First-principles data

formula	case	functional	remark	common logarithm of the net per-site reaction rate in s⁻¹ at 150 °C, competition from other reactions ignored	common logarithm of the net per-site reaction rate in s⁻¹ at 250 °C, competition from other reactions ignored	common logarithm of the net per-site reaction rate in s⁻¹ at 350 °C, competition from other reactions ignored
amorphous SiO2 film surface with an areal OH density of 4.1/nm²	reaction [C2H3O2]* + HfCl4 → Cl* + [C2H3O2]HfCl3 at a full inhibitor layer of acetic acid (bound by AcOH + OH* → C2H3O2* + H2O; 3.4 per nm²), 1.45 nm² supercell, gas pressure 10 Pa	transition-state theory on r2SCAN+rVV10	not checked against measurements; an unconfirmed saddle; one patch of a glass that a learned potential made; the separated products may be too high; the slab has a lower form; with estimated vibrations	-1.7	0.4	0.3